First-principles data

monoclinic VFeSe$_2$ (space group P2$_1$/c, monoclinic) / hybrid DFT (HSE06) / calculated monolayer band gap 1.01 eV
PrPt (space group Cmcm), (110) surface, ending in Pt over Pr / DFT (r2SCAN) / isotropic part of the surface stress tensor (positive for tension) 0.7 N/m
shandite-type In$_2$Rh$_3$S$_2$, (10-11) face, RhIn-terminated, with S beneath and, on the other side, S-terminated, with Rh$_2$In beneath / DFT (r2SCAN) / γ$_{avg}$ 1.22 J/m^2 / tensile surface stress averaged over both faces and all in-plane directions 0.9 N/m
ZnO, zinc divacancy (v$_{\mathrm{Zn}}$–v$_{\mathrm{Zn}}$) / hybrid DFT (HSE06) (remark: v_Zn–v_Zn(-4) may not be converged; shallow levels aren't counted) / lowest stable q -4 e
wolframite-type ScTaO4 (space group P2/c), N on O's site, site 4g at 0.28 0.39 0.06 / hybrid DFT (HSE06) / (0/1−) defect level above the top of the valence band 2.17 eV / (0/1−) defect level below the bottom of the conduction band 3.65 eV
Ba3Nb2O2(PO4)4 (space group P-1), interstitial O, in the growth that favours it most / r2SCAN with HSE06 band edges (remark: further charges may be stable) / defect formation energy at mid-gap 1.74 eV
t-barium tetrafluorostannate(001), top layer Sn, then 2 F, from the bulk band edges / r2SCAN+rVV10 / E$_{vac}$ − E$_{CBM}$ 2.2 eV
rhombohedral BaLi$_3$NaB$_6$O$_{12}$ (space group R-3, rhombohedral), (01-12) face, O-terminated, with B beneath / DFT (r2SCAN) / perpendicular relaxation of the outermost oxygen atoms away from the slab's central plane -0.99 Å